With r²SCAN+rVV10, we obtain for the etch step (*O)Si(CH3)3 + HF(g) → *OH + SiF(CH3)3(g) (HF breaking the last Si-O back bond) on (101)-oriented α-cristobalite SiO2 with 4.9 single surface silanol groups per square nanometer (simulation box with 1.63 nm² in-plane area) a zero-point energy correction to the barrier relative to the adsorbed reactant of -0.01 eV, a zero-point correction to the barrier measured from the separated reactants of 0.09 eV, a ZPE correction to the reactant adsorption energy of 0.1 eV and a zero-point correction ΔE_ZPE to the energy of reaction from isolated reactants to isolated products of 0.05 eV. With r²SCAN+rVV10, we obtain for the reaction SiH4(g) → SiH3* + H* (dissociative adsorption) at the two atoms of one dimer (bare Si and bare Si) on clean Si(001)-2x1 with its in-plane lattice constant changed by +1.5% (slab model with a 2.44 nm² lateral cell) a ZPE correction to the activation barrier, relative to the adsorbed state of -0.02 eV, a difference in zero-point energy between the transition state and the separated reactants of 0.02 eV, a zero-point energy correction to the adsorption energy before reaction of 0.04 eV and a ΔE_ZPE of the product state, referenced to the separated reactants of 0.06 eV. With r²SCAN+rVV10, we obtain for the reaction Ge2H6(g) → GeH3* + GeH3* (dissociative adsorption; the two halves go to facing atoms of two dimer rows) at whichever two nearby dimer atoms give the lowest path (bare Ge and bare Ge) on clean Ge-terminated Si(001)-(2×1) (slab model with a 2.36 nm² lateral cell) a ZPE correction to the activation barrier, relative to the adsorbed state of 0.01 eV, a difference in zero-point energy between the transition state and the separated reactants of 0.01 eV, a zero-point energy correction to the adsorption energy before reaction of 0.00 eV and a ΔE_ZPE of the product state, referenced to the separated reactants of 0.04 eV.